{"formula": "ordered In0.5Al0.25Ga0.25Se", "sg": "P1, no. 1", "xc": "DFT-HSE06", "remark": "doubtful: it includes the strain energy of another functional's geometry", "mixing energy relative to InAlSe2 and InGaSe2 in the P-1 structure [meV per atom]": 1.110}